{"formula": "CdAg2SiSe2S2", "sg": "C2", "case": "selenium vacancy defect (Vac_Se)", "xc": "r²SCAN with HSE06 band edges", "zero phonon line (hole capture at charge +1) [eV]": 0.94, "relaxation energy (hole capture at charge +1) [eV]": 0.49, "mean phonon energy (hole capture at charge +1) [meV]": 24, "lower bound on the Huang Rhys factor (hole capture at charge +1)": 20.1, "classical barrier to nonradiative capture (hole capture at charge +1) [eV]": 0.11, "emission peak if radiative (hole capture at charge +1) [eV]": 0.46}
{"formula": "ZrK2Ge2O7", "sg": "C2/c", "case": "antisite zirconium on the potassium sublattice (Zr_K)", "xc": "r²SCAN with HSE06 band edges", "zero phonon line (hole capture at charge -3) [eV]": 4.31, "relaxation energy (hole capture at charge -3) [eV]": 1.33, "mean phonon energy (hole capture at charge -3) [meV]": 39, "lower bound on the Huang Rhys factor (hole capture at charge -3)": 34.0, "classical barrier to nonradiative capture (hole capture at charge -3) [eV]": 1.67, "emission peak if radiative (hole capture at charge -3) [eV]": 2.98}
{"formula": "Ga2MgSiN4", "sg": "I-42m", "case": "vanadium dopant on a magnesium site", "xc": "r²SCAN with HSE06 band edges", "zero phonon line (electron capture at charge +2) [eV]": 2.74, "relaxation energy (electron capture at charge +2) [eV]": 0.60, "mean phonon energy (electron capture at charge +2) [meV]": 83, "lower bound on the Huang Rhys factor (electron capture at charge +2)": 7.2, "classical barrier to nonradiative capture (electron capture at charge +2) [eV]": 1.90, "emission peak if radiative (electron capture at charge +2) [eV]": 2.14}
{"formula": "Tb3CuSnS7", "sg": "P63", "case": "Sb on Sn's site", "xc": "r²SCAN with HSE06 band edges", "zero phonon line (electron capture at charge +1) [eV]": 1.29, "relaxation energy (electron capture at charge +1) [eV]": 0.57, "mean phonon energy (electron capture at charge +1) [meV]": 36, "lower bound on the Huang Rhys factor (electron capture at charge +1)": 15.7, "classical barrier to nonradiative capture (electron capture at charge +1) [eV]": 0.23, "emission peak if radiative (electron capture at charge +1) [eV]": 0.72}
{"formula": "ZnMgSe2", "sg": "R3m", "case": "fluorine dopant on a selenium site (F_Se), Wyckoff site 3a, x = 0, y = 0, z = 0.62", "xc": "r²SCAN+rVV10 with HSE06 band edges", "remark": "further charges may be stable", "zero phonon line (hole capture at charge -1) [eV]": 2.37, "relaxation energy (hole capture at charge -1) [eV]": 0.99, "mean phonon energy (hole capture at charge -1) [meV]": 24, "lower bound on the Huang Rhys factor (hole capture at charge -1)": 40.9, "classical barrier to nonradiative capture (hole capture at charge -1) [eV]": 0.48, "emission peak if radiative (hole capture at charge -1) [eV]": 1.38}
{"formula": "diamond cubic silicon", "sg": "Fd-3m", "case": "substitutional selenium impurity (Se_Si)", "xc": "r²SCAN with HSE06 band edges", "remark": "further charges may be stable", "zero phonon line (electron capture at charge +2) [eV]": 0.72, "relaxation energy (electron capture at charge +2) [eV]": 0.09, "mean phonon energy (electron capture at charge +2) [meV]": 42, "lower bound on the Huang Rhys factor (electron capture at charge +2)": 2.0, "classical barrier to nonradiative capture (electron capture at charge +2) [eV]": 1.18, "emission peak if radiative (electron capture at charge +2) [eV]": 0.63}
{"formula": "2H-tungsten disulphide", "case": "germanium dopant on a sulfur site (Ge_S)", "xc": "DFT-HSE06", "zero phonon line (hole capture at charge -2) [eV]": 1.14, "relaxation energy (hole capture at charge -2) [eV]": 0.14, "mean phonon energy (hole capture at charge -2) [meV]": 23, "lower bound on the Huang Rhys factor (hole capture at charge -2)": 6.2, "classical barrier to nonradiative capture (hole capture at charge -2) [eV]": 1.76, "emission peak if radiative (hole capture at charge -2) [eV]": 1.00}
{"formula": "Zn4CdSe5", "sg": "I-4m2", "case": "cadmium vacancy defect (Vac_Cd)", "xc": "r²SCAN with HSE06 band edges", "zero phonon line (electron capture at charge -1) [eV]": 1.17, "relaxation energy (electron capture at charge -1) [eV]": 0.37, "mean phonon energy (electron capture at charge -1) [meV]": 18, "lower bound on the Huang Rhys factor (electron capture at charge -1)": 20.3, "classical barrier to nonradiative capture (electron capture at charge -1) [eV]": 0.44, "emission peak if radiative (electron capture at charge -1) [eV]": 0.80}